Simulation summary

Na2TlAgF6 (R3) by DFT (r2SCAN) -> volumetric mass density 5.33 g/cm^3, energy relative to competing phases 11 meV/atom, cohesion energy 3.48 eV/atom
Ba8HfSn7O24 (I4/mmm) by DFT (r2SCAN) -> volumetric mass density 7.31 g/cm^3, energy relative to competing phases -1 meV/atom, cohesion energy 5.46 eV/atom
SrBi2O6 (P-31m) by DFT (r2SCAN) -> volumetric mass density 6.92 g/cm^3, energy relative to competing phases 21 meV/atom, cohesion energy 4.09 eV/atom
λ-Ta2O5 (Pbam) by DFT (r2SCAN) -> volumetric mass density 8.51 g/cm^3, energy relative to competing phases 22 meV/atom, cohesion energy 7.37 eV/atom; vs experiment: Ta2O5 (phase not stated): density = 8.2 g/cm³ (printed as specific gravity), cohesive energy = 7.16 eV per atom (atomization enthalpy at 298 K, from measured heats, thermochemical cycle)
LiCa2ScSe4 (Cmmm) by r2SCAN+rVV10 -> volumetric mass density 3.94 g/cm^3, energy relative to competing phases 43 meV/atom, cohesion energy 4.68 eV/atom
silver tetrabromomercurate (I-4) by DFT (r2SCAN) -> volumetric mass density 5.50 g/cm^3, energy relative to competing phases 31 meV/atom, cohesion energy 2.12 eV/atom
BaCe(BO3)2 (R-3) by DFT (r2SCAN) -> volumetric mass density 4.53 g/cm^3, energy relative to competing phases 38 meV/atom, cohesion energy 6.65 eV/atom
NaBi3Te2 (P-3m1) by DFT (r2SCAN) -> volumetric mass density 7.46 g/cm^3, energy relative to competing phases 89 meV/atom, cohesion energy 2.42 eV/atom
CaNi2Si (P63/mmc) by DFT (r2SCAN) -> volumetric mass density 4.61 g/cm^3, energy relative to competing phases -29 meV/atom, cohesion energy 4.56 eV/atom, electronic density of states at the Fermi level N(E_F) 0.54 per eV per atom
inverse spinel zinc orthostannate (Imma) by DFT (r2SCAN) -> volumetric mass density 6.42 g/cm^3, energy relative to competing phases 19 meV/atom, cohesion energy 4.23 eV/atom; vs experiment: Zn2SnO4 (spinel, Fd-3m): density = 6.393 g/cm³ (X-ray density)
ZrV2H4 (Fd-3m), no spin by DFT (r2SCAN) -> volumetric mass density 5.48 g/cm^3, cohesion energy 3.86 eV/atom, electronic density of states at the Fermi level N(E_F) 0.651 per eV per atom
CsPd2AuTe4 (Cmmm) by DFT-PBE -> volumetric mass density 5.52 g/cm^3, energy relative to competing phases 49 meV/atom, cohesion energy 3.04 eV/atom